PET-OMAD-S (machine-learned potential) predicts that a Hf-for-Zr substitution in tetragonal zirconium silicon sulfide in P4/nmm, No. 129 (under -2.4% of biaxial strain in the (001) plane, 1 in 8) has a substitution energy of 0.23 eV.